Calculated properties

compound  space group  system  method  remark  result
Al2MgSe4  I-4, No. 82  (101)-oriented surface  r2SCAN+rVV10  may be polar  surface formation energy 0.7 J m-2
C2NbTi  P4/mmm, No. 123  -  r2SCAN  -  ρ_calc 6.37 g/cc; energy of cohesion 7.41 eV per atom; density of states at the Fermi level 0.306 per eV per atom
AlCo6Mn5  Cmmm, No. 65  (132)-oriented surface  r2SCAN  -  work function 4.5 eV
BiCaSc  I4/mmm, No. 139  -  PBEsol  -  calculated band gap 0.0 eV
Y2Ru2O7  Fd-3m  interstitial S  r2SCAN  -  binding energy (BE) of one additional S atom -3.45 eV; volume occupied by a single inserted S atom 9.9 Å3; change in total magnetic moment of the cell on adding one S atom 0.00 μB
IIn  Cmcm, No. 63  (010)-oriented surface  band alignment in G0W0 (on r2SCAN's bands)  about 0.3 eV more on a face of like energy  G₀W₀ ionisation potential (IP) 5.63 eV; E_vac − E_CBM (G0W0, most stable face) 3.52 eV
C2Mn3  R-3c, No. 167  N interstitial  r2SCAN  -  change in total magnetic moment of the cell on adding one N atom -3.18 μB
MgNaP  P4/nmm, No. 129  -  HSE06  -  calculated band gap 2.5 eV
AgAlSe4Zn2  I-42m, No. 121  (101)-oriented surface  r2SCAN+rVV10  -  surface formation energy 0.6 J m-2
SrAl3Si  I4mm  (103) surface  r2SCAN  -  surface formation energy 0.7 J m-2
Al3La2Pd4  Cmce, No. 64  (021)-oriented surface  r2SCAN  -  work function 3.1 eV
As16Be7LiSn8  I-4, No. 82  -  r2SCANh  -  calculated band gap 0.0 eV
GeSi2V5  Fmmm, No. 69  (131)-oriented surface  r2SCAN  -  surface formation energy 2.4 J m-2
Al4Fe3Mn2  I4/mmm, No. 139  -  r2SCAN  -  maximum atomic magnetic moment μ_max 3.06 μB; magnetization 0.17 T; spin polarization ratio at the Fermi energy (absolute value) 14 %; energy change from FM to the most stable non-FM ordering -34 meV per magnetic atom
Li2O6WZr  R3, No. 146  (10-14)-oriented surface  r2SCAN  -  NH3 adsorption energy at a metal or metalloid cation site -1.74 eV
InLaO  P4/nmm, No. 129  -  r2SCAN+rVV10  -  calculated band gap 0.0 eV
DyPdSn  Pnma, No. 62  -  r2SCAN  -  rigidity modulus 41 GPa; tensile modulus 109 GPa
In2STe2  Cc, No. 9  -  r2SCAN+rVV10  -  average volume per atom 32 Å3/atom
La2O4Sr  Fd-3m, No. 227  -  r2SCAN+rVV10  -  energy separation to the next conduction band at the CBM 0.17 eV; closest approach in energy of the top valence band to the next lower band around the VBM 0.00 eV; minimum eigenvalue of the hole effective-mass tensor 4.20 m₀; maximum eigenvalue of the hole effective-mass tensor 4.20 m₀; energy separation between the VBM and the opposite-spin valence band edge 0.00 eV; vertical energy spacing from the valence band edge to the next band below 0.00 eV
CaF6Ge  R-3, No. 148  -  HSE06  -  calculated band gap 8.9 eV
N4YZr3  Cmmm, No. 65  -  r2SCAN  -  magnetization M 0.0 μB per atom
D022 Al3Ti  -  (112)-oriented surface  the study of adsorption in HSE06+D4 (starting from r2SCAN's structures)  -  ΔE_ads of H (HSE06-D4) -0.73 eV
PtS  R-3m, No. 166  -  r2SCAN+rVV10  -  B0 75 GPa
C2Pr2W  P4_2/mnm, No. 136  -  r2SCAN  -  formation energy from the elements -0.3 eV per atom
Sr7GaRu8F48  P1  -  r2SCAN  -  rigidity modulus 15 GPa; tensile modulus 39 GPa
Sr2YSbO6  P21/c  -  r2SCAN  -  magnetization M 0.0 μB per atom
LiMn2N3  Cmc2_1, No. 36  -  r2SCAN  -  average volume per atom 11 Å3/atom
AsBi11In20Se48  F222, No. 22  -  HSEsol  -  calculated minimum direct band gap 1.19 eV; ρ_calc 6.33 g/cc; energy relative to the most stable decomposition products 103 meV atom⁻¹
InSc2Te4  Cmcm, No. 63  -  r2SCAN  -  rigidity modulus 20 GPa; tensile modulus 53 GPa
Ag3Ge3P6Sn2  I-43m, No. 217  Cu interstitial  a hydrogen-like model (on r2SCAN's band mass)  a hydrogen-like estimate  position of the defect's donor level below E_CBM 0.01 eV; ionization energy of the deepest defect level, measured from the nearer band edge 0.01 eV
orthorhombic LaO3Ti  Pnma, No. 62  (001)-oriented surface  r2SCAN+rVV10  -  ionization potential 2.8 eV
AgCd2GaS4  Pmn2_1, No. 31  -  r2SCAN+rVV10  -  B0 66 GPa